NbMo (100) (Cmmm, No. 65), 12.9 Å thick layer
functional: LDA
remark: doubtful: it includes the strain energy of another functional's geometry
surface energy: 3.66 J/m²

polar orthorhombic zirconia (100), 10.5 Å thick layer
functional: rSCAN
remark: doubtful: it includes the strain energy of another functional's geometry
surface energy: 1.46 J/m²
lab value: ZrO2 (monoclinic, P21/c): mean surface energy = 2.9 J/m² (surface enthalpy, hydrated surface, averaged over facets, calorimetry on nanoparticles)

scandium oxide (Sc₂O₃) (R-3c, No. 167), (0001)-oriented surface, 9.4 Å thick layer
functional: r2SCAN
remark: doubtful: it includes the strain energy of another functional's geometry
surface energy: 1.58 J/m²

Fe₄Co (100) (C2/m, No. 12), 17.1 Å thick layer
functional: PBEsol
surface energy: 3.02 J/m²